Formula; Space group; System; Functional; N(E) within ~0.4 eV of E_F [states/eV per atom]
VN; P63/mmc; neutral V vacancy (site 2 of 2), 32-atom cell; LDA; 0.514